{"formula": "amorphous InGaZnO4 with a low mass density of 5.24 g cm⁻³", "case": "O atom (bonded to 3 In and 1 Zn; 3.27 Å from the defect) at an O vacancy holding one H (charge -1; as H on metal; the missing O was bonded to 2 In and 1 Ga; nearest metals Ga at 1.8 Å, In at 2.2 Å, In at 2.5 Å, Ga at 3.2 Å and In at 3.5 Å)", "xc": "r2SCAN", "remark": "not checked against measurements; a learned potential made the glass; metals trap two of the electrons, and in HSE06 such forms are almost never as stable as charge +1; includes a lasting rearrangement of the glass; without the cell's charged background, about 0.2 eV higher per unit of positive charge; with the core hole its sign may differ", "O 1s BE shift (initial state only) vs. mean O BE of the defect-free film [eV]": 0.41, "initial-state contribution to the O 1s binding energy shift, referenced to the same atom with no defect present [eV]": -0.05}